First-principles data

Task: estimate the PBEsol ΔSCF on r2SCAN+rVV10 geometries result for a surface Ni atom (bonded to 4 Si, and to S of the adsorbate; 0.2 Å above the adsorbate-free surface's top heavy atom) beside intact adsorbed EtSH on NiSi(010) (clean surface, Pnma indexing, b = shortest axis) (surface coverage 0.89 nm⁻²) (remark: its lab check passed, but had no case like this; the thin slab distorts; the surface is metastable, as it has a lower form; its calibration, in a metal, may not carry over; at best metastable, as a reacted form is lower).
Answer: Ni 2p3/2 core-level binding energy (CLBE, Fermi-level reference, aligned to one measured peak) 853.05 eV